DFT results

[r2SCAN + T-matrix and Boltzmann transport] m-hafnium dioxide, point defect Y_Hf, charge -1, no free-carrier scattering, 1e20 defects/cm³, averaged over directions (remark: this method missed its lab check on dopants that give free carriers; the defect's scattering is probably a little low; the host's anharmonic force constants fit less well than usual): κ_L at 200 K = 19.3 W m⁻¹ K⁻¹, κ_L at 400 K = 9.06 W m⁻¹ K⁻¹, κ_L at 600 K = 6.13 W m⁻¹ K⁻¹
[rev-vdW-DF2] Al(N(CH3)2)(CH3)2 adsorbed on Mo(111): adsorption-induced change in zero-point energy = -0.01 eV, net QTAIM charge on the adsorbate = -0.25 e, work-function difference between the surface with and without the adsorbate, one adsorbate per 1.2 nm² = -0.68 eV, ω_max of the adsorbate (harmonic) = 2977 cm^-1
[HSE06 on r2SCAN geometries] a-InGaZnO4 (low density, 4.75 g/cc), O atom (bonded to 1 In, 1 Ga and 1 Zn; to 2 In, 1 Ga and 1 Zn without the defect; 2.78 Å from the defect) at interstitial H (charge -1; as a hydroxyl; nearest metals Zn at 2.4 Å, In at 2.5 Å, Zn at 2.5 Å, Zn at 2.9 Å and Ga at 3.1 Å) (remark: such values missed their lab check; a learned potential made the glass; metals trap two of the electrons, and in HSE06 such forms are almost never as stable as charge +1): ¹⁷O quadrupolar coupling constant C_Q = -5.49 MHz
[PBEsol] Σ5 (310)[001] symmetric tilt grain boundary in diamond-cubic Si (remark: not checked against measurements): W_sep = 2.73 J/m²
[RPBE//rev-vdW-DF2] surface reaction IrCl3(ads) + B(ads) → IrCl2(ads) + BCl(ads) on Ir(111) (remark: this method puts whole depositions too far uphill; a bond is so stretched that an adsorbate may be little more than its pieces): ΔE of reaction with adsorbates at infinite separation = -1.22 eV
[r2SCAN+rVV10//rev-vdW-DF2] I(ads) on Al3Sc(111), Al/Sc-terminated (remark: the same calculation in rev-vdW-DF2 missed its lab check): adsorption energy E_ads (negative = bound) = -3.10 eV, formation energy ΔE_f with respect to gaseous HI and H2 = -2.01 eV
[ωB97X-D3(BJ)] gas-phase ligand exchange between NbF5 and Al(CH3)3 to form Nb(CH3)F4 and Al(CH3)2F: r(Nb–F) of the reacting bond in the first reactant = 1.87 Å, Mayer bond order of the first reactant's reacting niobium–fluorine bond = 0.93, Hirshfeld partial charge on the Nb atom of the first reactant = 1.16 e, internuclear distance of the reacting Al–C bond in the second reactant = 1.96 Å, Mayer bond order in reactant 2 of the Al–C bond involved in the reaction = 1.05, Hirshfeld atomic charge q(Al) in the second reactant = 0.59 e
[PBE0-D3(BJ)//ωB97X-D3(BJ)] gas-phase dissociative ionization e⁻ + ZrF4(OMe2) → ZrF3(OMe2)⁺ + F + 2 e⁻ (remark: not checked against measurements): thermodynamic threshold (T = 0 K) = 12.34 eV
[HSE06 on r2SCAN geometries] GaN (gallium(III) nitride) (space group P63mc, #186), intrinsic I_1 fault on the (0001) plane: change in electron potential energy across the fault in the direction of the cation face = -0.100 eV
[PBEsol] Si substituting for Ni at the coincidence interface of NiAl(110) with bcc Ta(110), one solute atom per 0.70 nm², matched at 2:3 surface cells, rotated by 0°, Ta strained by 0.1% and 0.1% (remark: the same calculation in r2SCAN missed its lab check; an idealized interface, with no sites tried inside the Ta; a lower, rearranged form isn't counted; the conductor would break within itself first): Rice-Wang change in cleavage work per impurity atom (negative when embrittling), impurity left on the NiAl side of the cleaved interface = -0.07 eV
[ωB97M-V//ωB97X-D3(BJ)] Ta(SH)⁻ + SH dissociation channel of gas-phase Ta(SH)2⁻ (remark: not checked against measurements; a ground state's spin is unsure): ΔE_diss(0 K) = 4.34 eV
[PBEsol on HSE06 geometries] tetragonal strontium titanium oxide, point defect Al_Ti, charge 0, spin 1/2, about C1 symmetry, nucleus: O with 1 Al at 1.92 Å, 1 Ti at 2.16 Å and 3 Sr at 2.75 to 2.81 Å, with the most spin (remark: this charge is never the stable one; some of the distortion may be the host's own): isotropic hyperfine interaction with the oxygen-17 nucleus = -15.7 MHz, uniaxial hyperfine constant b of the oxygen-17 nucleus (A∥ = a + 2b) = -59.7 MHz, ¹⁷O C_Q = -6.16 MHz, spin density integrated over the atom's Voronoi cell = 0.406 electrons
[RPBE//rev-vdW-DF2] the reaction NH2* + O* → NH* + OH* on Ru(0001) (remark: not checked against measurements): ΔE of reaction with adsorbates at infinite separation = 0.12 eV
[RPBE on r2SCAN geometries] α-quartz SiO2(10-10) with 7.6 vicinal silanols per nm², recoil ejection of H from the surface, kick along the outward normal to the H atom, which has 1 H-O bond to the surface and is outermost, 1.31 nm² cell at 0 K (remark: not checked against measurements): energy required to fully detach neutral H without re-optimisation of any atomic positions = 5.49 eV
[transition-state theory on r2SCAN+rVV10 with PBEsol's prefactor] a single Mo adatom on one layer of pseudomorphic Co on Rh(111) (remark: not checked against measurements; a lower route may have been missed; the adatom is metastable, as it's lower once it enters or rearranges the surface; it's partly embedded in the top layer; the added element's arrangement is assumed): adatom hop rate per path along the easy diffusion direction at 25 °C = 0.36 s⁻¹, adatom hop rate per path along the easy diffusion direction at 100 °C = 150 s⁻¹, adatom hop rate per path along the easy diffusion direction at 250 °C = 140000 s⁻¹, adatom hop rate per path along the easy diffusion direction at 400 °C = 6.1e+06 s⁻¹
[r2SCAN+rVV10] Sb adatom on free-standing 1L 1H-MoS2 with one top-face S atom exchanged for O (remark: not checked against measurements; assumes that the spin changes freely): E_b(top→bottom) through the sheet, referenced to the landing site = 6.28 eV, through-layer migration barrier for an atom landing on the lower face, relative to its landing site = 6.16 eV
[r2SCAN+rVV10 with PBEsol's Born charges and ε∞] Ruddlesden-Popper phase Sr2TiO4 with 1 La-for-Sr and 1 Al-for-Ti substitutions per 4 formula units, lowest arrangement found, stress-free, space group Pmm2, the ideal Ruddlesden-Popper cell's axes a ≤ b, single domain at 0 K and fixed strain (remark: this method missed its lab check): average static permittivity ⟨ε_s⟩ = 36.1, ε_a(0) = 44.4, static dielectric constant along b = 44.4, static dielectric tensor component ε_cc = 19.6
[ωB97M-V//ωB97X-D3(BJ)] vapor-phase elimination of atomic Br from InClBr to give InCl (remark: not checked against measurements): BDE at 0 K = 1.32 eV
[PBE0-D3(BJ) on r2SCAN+rVV10 geometries] organosilicate glass (SiCOH) with one methyl group to each Si (modelled as Si22C22O33H66), reaction Si-CH3 + NH3 → Si-NH2 + CH4 of one molecule with one Si-CH3 bond, at one 1.84 Å bond picked for a low product, with the attacked Si bonded to 3 O and 1 C, and the leaving C to 3 H and 1 Si at angles of 110°, 112° and 112° to the bond (remark: the same calculation in r2SCAN+rVV10 missed its lab check on reaction energies; the glass is a bond-switching model): ΔE_r (free gas + empty glass → reacted glass + free gaseous byproduct, < 0 if favorable) = -0.75 eV
[r2SCAN] amorphous In-Ga-Zn oxide (In:Ga:Zn = 1:4:1), Ga atom (bonded to 4 O; 3.74 Å from the defect) at interstitial H (charge +1; as a hydroxyl; nearest metals In at 2.5 Å, In at 2.7 Å, Ga at 3.0 Å, In at 3.2 Å and In at 3.3 Å) (remark: not checked against measurements; a learned potential made the glass; without the cell's charged background, about 0.2 eV higher per unit of positive charge; with the core hole its sign may differ): initial-state Ga 1s core-level shift (CLS) from the mean Ga binding energy in the defect-free film = 0.25 eV, Ga 1s binding energy shift in the initial-state approximation, relative to the same atom without the defect = 0.04 eV
[rev-vdW-DF2//r2SCAN+rVV10] AlEt3 adsorbed on 4H-SiC(0001), with one OH on each top Si atom, coverage 1.02 per nm², intact (remark: not checked against measurements; an idealized termination; counts from the monomer, though the vapour can be largely dimers): adsorption energy (negative if bound) = -0.75 eV
[r2SCAN+rVV10] wurtzite AlN with Ca on 12.5% of the cation sites and Sn on 12.5% of the cation sites, stress-free, one quasi-random Al36Ca6Sn6N48 cell, single domain: clamped-ion term e33^(0) = -0.43 C m⁻², e33 − e33^(0), with e33^(0) the clamped-ion term = 1.95 C m⁻², C33 at fixed internal atomic coordinates = 404 GPa
[optB88-vdW//r2SCAN+rVV10] clean TiN(100) surface, trimethoxy(propyl)silane adsorbed, 1.16 nm² cell (remark: not checked against measurements; crowded by its periodic images): ΔE_ads for the molecularly adsorbed state (negative = stable) = -2.13 eV
[PBE0-D3(BJ)//ωB97X-D3(BJ)] the gas-phase dissociative ionization e⁻ + OsBr2 → OsBr + Br⁺ + 2 e⁻ (remark: not checked against measurements; includes a large, rough spin-orbit shift): thermodynamic threshold (T = 0 K) = 15.33 eV